{"compound": "InGa3Al8As12", "space_group": "Cm", "method": "SCAN", "remark": "doubtful: it includes the strain energy of another functional's geometry", "excess enthalpy over a mechanical mixture of Imm2 InAl2As3 and Imm2 GaAl2As3 [meV/atom]": 2.053}